DFT results

Crystal  System  Functional  Remark  C 1s core ionization energy (relative to the vacuum level of the surface with no adsorbate, calibrated using one experimental peak) [eV]
amorphous SiO₂ surface at a coverage of 4.1 Si-CH₃ groups per nm²  C atom (in C4F5; bonded to 2 F and 2 C) of reacted hexafluorobutadiene (split into C5H3F5 (with CH3 from the slab, with no bond to the surface) and F (on Si)), adsorbate coverage of 0.69 per nm²  r²SCAN ΔSCF on r²SCAN+rVV10 geometries  its lab check passed, but had no case like this; one small patch, and a learned potential made the glass; other products may be lower  295.53